CrMnV<sub>6</sub> [Amm2], (011) surface plane, top layer 2 V, then VCr; r²SCAN; workfunction: 3.95 eV
In<sub>6</sub>IrSr [Pmma], (001) surface plane, top layer In, then Sr; r²SCAN; workfunction: 3.88 eV
BaIr2Cu [R3m], (10-11) surface, ending in Ir over Ir and Ba; r²SCAN; workfunction: 4.34 eV
Al<sub>3</sub>Au<sub>2</sub>Hf<sub>2</sub>PtZr [Amm2], (102) surface plane, top layer 2 Au, then 2 Hf; r²SCAN; workfunction: 4.21 eV
InSnZr<sub>6</sub> [P-6m2], (0001) surface plane, top layer Zr<sub>3</sub>Sn, then Zr<sub>3</sub>In; r²SCAN; workfunction: 4.10 eV
cubic MnInCr4S8 (110) [F-43m], top layer half a plane of S, then Cr, half a plane of S and MnInCr2S4; r²SCAN; workfunction: 5.57 eV
FeB-type YCu [Pnma], (001) surface, ending in YCu over YCu; r²SCAN; workfunction: 3.15 eV
B<sub>2</sub>GeMg<sub>2</sub>Rh<sub>5</sub> [P4/mbm], (110) surface plane, top layer a half-occupied layer of Ge, then MgRh<sub>2</sub>; r²SCAN; workfunction: 4.54 eV